Compound, Case, Theory, Remark, Result
α-cristobalite SiO2(101) with 4.9 single silanols per nm², "N atom (in C6H19HfN4; bonded to H, N and Hf; accepting an H bond from O) of the adsorbed product of the step O-Hf(NEtMe)3* + N2H4 → O-Hf(NEtMe)2(NHNH2)* + HNEtMe (earlier: Hf(NEtMe)4 binds at O-H and loses NEtMe as HNEtMe), coverage 0.61 per nm²", PBEsol ΔSCF on r2SCAN+rVV10 geometries, "its lab check passed, but had no case like this; the product may have lower forms", nitrogen 1s ionisation energy referred to the adsorbate-free surface's vacuum level after calibration against a single measured line 404.58 eV
β-Si3N4(0001) with 6.0 NH2 and 6.0 NH per nm², "N atom (in Cl3H3MoN2; bonded to 2 H and N; accepting an H bond from N, donating an H bond to Cl) of the adsorbed product of the step N-MoCl4* + N2H4 → N-MoCl3(NHNH2)* + HCl (earlier: MoCl5 binds at N-H and loses Cl as HCl), coverage 0.67 per nm²", r2SCAN ΔSCF on r2SCAN+rVV10 geometries, "its lab check passed, but had no case like this; the product may have lower forms", nitrogen 1s ionisation energy referred to the adsorbate-free surface's vacuum level after calibration against a single measured line 403.30 eV; E_B(N 1s) − E_B(substrate N 1s) 2.88 eV; N 1s initial-state shift vs. the substrate line 1.93 eV; N 1s final-state shift vs. the substrate line 0.95 eV